PET-MAD-S 1.6 (machine-learned potential) gives the (100) orthorhombic Ti2SeS surface [Imm2] (6.6 Å thick film) a surface energy of 1.44 J/m².
PET-OMat-S (machine-learned potential) predicts that the (0001) C40 vanadium disilicide surface [P6_422] (10.6 Å thick film) has a surface energy of 1.98 J/m².
DFT (LDA) predicts that the (11-20) CuPt-type InGaAs2 surface (8.4 Å thick film) has a surface energy of 0.65 J/m².
DFT-PBEsol predicts that the (010) surface of TaWMoP3 [Amm2] (8.1 Å film) has a surface energy of 2.75 J/m².
DFT-PBE gives the (110) tetragonal HfCo2Si surface [P4/mmm] (5.9 Å thick film) (remark: doubtful: it includes the strain energy of another functional's geometry) a surface energy of 1.50 J/m².
DFT-PBE gives the (11-20) rhombohedral Ga4P2AsSb surface [R3m] (10.0 Å thick film) (remark: doubtful: it includes the strain energy of another functional's geometry) a surface energy of 0.47 J/m².
vdW-DF-cx gives the (001) surface of InGaBi2 [P-4m2] (4.8 Å film) (remark: doubtful: it includes the strain energy of another functional's geometry) a surface energy of 0.44 J/m².
EAM (force field) gives the (110) orthorhombic Co2PtAl surface [Pmmm] (6.4 Å thick film) a surface energy of 1.91 J/m².